Computed values

r²SCAN gives Ba<sub>4</sub>In<sub>3</sub>Zn [P4/mmm] a reflectivity (450 nm) of 64 %, a reflectivity (550 nm) of 64 %, a reflectivity (633 nm) of 65 % and a reflectivity (650 nm) of 64 %.